Calculated properties

Al$_{0.67}$Sc$_{0.33}$N in the wurtzite structure with 4.17% C and 4.17% O anion substitution, unstressed, disorder represented by a single Al$_{32}$Sc$_{16}$C$_{2}$N$_{44}$O$_{2}$ quasirandom cell
functional: r2SCAN+rVV10
longitudinal sound speed along c at open circuit: 8.85 km/s

Mg on the Co site at the Σ11 (113)[1$\bar{1}$0] symmetric tilt grain boundary of fluorite-structured CoSi$_{2}$, areal solute density 1.07 atoms/nm²
functional: GGA-PBEsol
remark: not checked against measurements
segregation energy from the same sort of site in bulk CoSi2 (negative if bound) (most stable site): -2.46 eV

molybdenum interstitial in amorphous SiOCN with 11% hydrogen, defect charge 0, ensemble average over cells
functional: PBEsol on r2SCAN geometries
remark: not checked against measurements; the glass is a bond-switching model; a lower path may be missing; an electronic state is unsure
barrier to migrate 10 Å from its lowest site: 2.59 eV

alpha-quartz SiO2 in P3221, As on Si's site next to F on O's site, charge -1, spin 1/2, about C1 symmetry, nucleus: O with 1 Si at 1.58 Å and 1 As at 1.90 Å, part of the defect, 1.9 Å from the atom with the most spin
functional: PBEsol on HSE06 geometries
remark: this charge is never the stable one
isotropic ¹⁷O hyperfine coupling a: -21.2 MHz
axial ¹⁷O hyperfine coupling b (A∥ = a + 2b): -12.1 MHz
quadrupole coupling eQVzz/h of ¹⁷O: -3.55 MHz
net spin on the atom (in its Voronoi cell): 0.081 electrons

WC in P$\bar{6}$m2, hexagonal, freestanding 4.12-nm-thick (0001)-oriented thin film, 29-layer slab, W-terminated on both sides
functional: PBEsol on rescaled r2SCAN geometries
remark: not checked against measurements
excess energy over the bulk crystal (0 K, surplus atoms referred to W metal): 0.114 eV/atom
excess energy per nominal surface area (0 K, surplus atoms referred to W metal): 3.63 J/m²

wurtzite AlN with Be on 18.8% of the cation sites and compensating vacancies on 6.25% of the N sites, stress-free, one quasi-random Al39Be9N45 cell
functional: r2SCAN+rVV10
remark: not checked against measurements
lattice constant a: 3.086 Å
lattice constant c: 4.907 Å

tetragonal ZrO$_{2}$, nickel interstitial (Ni$_\text{i}$)
functional: HSE06
remark: a further charge may be stable; a lower state may be missing; this method missed its lab check
highest stable charge: 4 e
lowest stable charge: 0.00 e

first transition state in the aqueous cleavage of the Si-O bond of Si(OH)3-OSO2OH (a cluster model of SiO2 in sulfuric acid) by acid hydrolysis with H3O⁺, 3 further explicit waters, etchant at 1 mol/L, associative path; at this point: Si-O forms
functional: ωB97M-V/SMD//B3LYP-D4
Si-O Wiberg bond order (bond to the leaving group): 0.60
intrinsic atomic orbital charge on the central Si: 1.93 e
intrinsic atomic orbital charge on the leaving O: -0.95 e
Si-O Wiberg bond order (forming bond): 0.19

WN in Pm-3m, Au on W's site
functional: r²SCAN
remark: not checked against measurements
solution energy (against bulk Au and bulk W): 5.24 eV

Au(N$_{2}$)⁺ (rearranged) + Cl dissociation channel of gas-phase AuCl(N$_{2}$)⁺
functional: ωB97M-V//ωB97X-D3(BJ)
remark: not checked against measurements
dissociation energy at 0 K: 1.89 eV

formation of cyclo[C(CH$_{2}$CH$_{3}$)CH$_{2}$CH$_{2}$CHCH]* and H* from cyclo[C(CH$_{2}$CH$_{3}$)CH$_{2}$CH$_{2}$CH$_{2}$CH]* on the Rh(111) facet
functional: r2SCAN+rVV10//rev-vdW-DF2
remark: not checked against measurements; the slab's lower magnetic state isn't used
reaction energy (each species adsorbed separately): -0.49 eV

Cl⁻ formation from gaseous AuCl(CO) by electron-induced ion-pair dissociation, leaving Au(CO)⁺
functional: PBE0-D3(BJ)//ωB97X-D3(BJ)
remark: not checked against measurements
thermochemical threshold energy at 0 K: 8.72 eV

polar orthorhombic (Pca21) Hf0.5Zr0.5O2 with Sc on 6.25% of the cation sites and compensating vacancies on 1.56% of the O sites, (111) film at -3% biaxial strain, one quasi-random Hf15Zr15Sc2O63 cell, single domain, axis 1 the long one and 3 along the polarization as counted from fluorite
functional: GGA-PBEsol
remark: not checked against measurements
piezoelectric constant e33: -1.99 C/m²
piezoelectric constant e31: -0.59 C/m²
piezoelectric constant e32: -1.72 C/m²
piezoelectric constant e15: -0.04 C/m²
piezoelectric constant e24: 0.82 C/m²

amorphous InGaZnO4 of low density (5.53 g/cm³), Zn atom (bonded to 4 O at 1.95 to 2.01 Å), defect-free, quenched sample 6
functional: r2SCAN with semicore states
remark: such values missed their lab check; a learned potential made the glass
quadrupole coupling C_Q of ⁶⁷Zn: 15.8 MHz

SiMe3(NMe2) adsorbed on bare TiN(111), ending in Ti, coverage 1.08 per nm², intact
functional: r2SCAN+rVV10
remark: the slab's magnetism is unchecked; the slab's magnetism is probably much exaggerated; at best metastable, as a reacted form is lower in r2SCAN+rVV10
deformation energy of the surface: 0.12 eV
deformation energy of the adsorbate: 0.40 eV
interaction energy of the deformed adsorbate and surface: -1.64 eV
nonlocal dispersion term of the adsorption energy: -0.67 eV

CO2 adsorbed on Cu(111)
functional: detailed balance with unit sticking on rev-vdW-DF2
remark: this method missed its lab check on binding energies
log10 of the desorption rate constant in s⁻¹ (200 °C): 12.6
log10 of the desorption rate constant in s⁻¹ (300 °C): 12.7
log10 of the desorption rate constant in s⁻¹ (400 °C): 12.8

amorphous Ga2O3, Ga atom (neighbours O at 1.80, 1.82, 1.83 and 1.87 Å; nearest metal Ga at 2.96 Å; 3.23 Å from the defect) at an O vacancy (charge +1; the missing O was bonded to 3 Ga; nearest metals Ga at 1.5 Å, Ga at 1.8 Å, Ga at 2.3 Å, Ga at 3.2 Å and Ga at 3.3 Å)
functional: LAK on r2SCAN geometries
remark: a learned potential made the glass; this form is never the stable one in HSE06
net s spin on the atom (in its PAW sphere): -0.003 electrons
net p spin on the atom (in its PAW sphere): -0.004 electrons
net d spin on the atom (in its PAW sphere): 0.000 electrons

aqueous-phase Si–O bond scission via O-attack of NH$_{2}$OH on the SiO$_{2}$ model cluster SiF$_{3}$-OSi(OH)$_{3}$, 3 added explicit waters, c(etchant) = 1 mol/L, along the associative path
functional: LC-ωPBE-D3(BJ)/SMD//B3LYP-D4
remark: this method missed its lab check
Gibbs energy of the reactant complex relative to the separated reactants (25 °C): 12.9 kJ/mol
Gibbs energy of the first transition state relative to the separated reactants (Si-O forms and H transfer, 25 °C): 21.0 kJ/mol
Gibbs energy of the first intermediate relative to the separated reactants (adduct, 25 °C): -24.5 kJ/mol
Gibbs energy of the second transition state relative to the separated reactants (Si-O forms, 25 °C): 1.0 kJ/mol
Gibbs energy of the second intermediate relative to the separated reactants (adduct, 25 °C): -20.3 kJ/mol
Gibbs energy of the third transition state relative to the separated reactants (Si-O breaks and 2 H transfers, 25 °C): 17.7 kJ/mol

amorphous In-Ga-Zn-O (In:Ga:Zn = 3:1:2), O atom (bonded to 3 In and 1 Zn at 1.94 to 2.26 Å), melt-quench model no. 7, without defects
functional: HSE06 on r2SCAN geometries
remark: such values missed their lab check; a learned potential made the glass
quadrupole coupling C_Q of ¹⁷O: -2.43 MHz

reaction of surface-bound TiCl$_{4}$ with one hydrogen adatom to yield TiCl$_{3}$ and HCl, both adsorbed, on the Si-terminated (210) face of TiSi (b axis shortest, a axis longest)
functional: harmonic transition-state theory on rev-vdW-DF2
remark: this method missed its lab check on barriers
log10 of the forward rate constant in s⁻¹ (200 °C, per site at unit coverages): -1.6
log10 of the forward rate constant in s⁻¹ (300 °C, per site at unit coverages): 1.1
log10 of the forward rate constant in s⁻¹ (400 °C, per site at unit coverages): 2.9
log10 of the backward rate constant in s⁻¹ (300 °C, per site at unit coverages): 9.4

amorphous In-Ga-Zn-O (In:Ga:Zn = 1:1:4), O atom (bonded to 3 Zn; to 4 Zn without the defect; 3.25 Å from the defect) at an O vacancy (charge 0; the missing O was bonded to 1 Ga and 2 Zn; nearest metals Ga at 1.5 Å, Zn at 1.7 Å, Zn at 1.7 Å, Zn at 3.4 Å and Zn at 3.4 Å)
functional: r²SCAN
remark: such values missed their lab check; a learned potential made the glass
quadrupole coupling C_Q of ¹⁷O: 4.17 MHz
field-gradient asymmetry η: 0.67

strained Si(001)-2x1:H (−1.5% in-plane, negative for compression), reaction PH3(g) + H* → PH2* + H2(g) (exchange with a surface group; the two bonds swap partners) at a surface Si atom, cell cross-section 2.29 nm² parallel to the surface
functional: transition-state theory on ωB97M-V//r2SCAN+rVV10
remark: not checked against measurements
log10 of the rate of crossing the barrier in s⁻¹ (from the gas at 1 Torr, per free site, 400 °C): -14.5
log10 of the rate of crossing the barrier in s⁻¹ (from the gas at 1 Torr, per free site, 600 °C): -10.4
log10 of the rate of crossing the barrier in s⁻¹ (from the gas at 1 Torr, per free site, 800 °C): -7.8
log10 of the rate of crossing the barrier in s⁻¹ (from the gas at 1 Torr, per free site, 1000 °C): -6.0
log10 of the rate constant of crossing the barrier in s⁻¹ (from the adsorbed state, 400 °C): -6.7

monoclinic (P21/c) Hf0.5Zr0.5O2 with Zn on 6.25% of the cation sites and compensating vacancies on 3.12% of the O sites, stress-free, one quasi-random Hf15Zr15Zn2O62 cell
functional: LDA
remark: not checked against measurements
energy relative to the polar Pca21 phase: -39.2 meV per formula unit

polar orthorhombic Hf$_{0.5}$Zr$_{0.5}$O$_{2}$ whose cation sites are 3.12% La and 3.12% Al, with 1.56% of the O sites vacant to compensate, unstressed, disorder represented by a single Hf$_{15}$Zr$_{15}$LaAlO$_{63}$ quasirandom cell
functional: HSE06 on r2SCAN+rVV10 geometries
remark: not checked against measurements
calculated band gap (counting any defect levels): 5.07 eV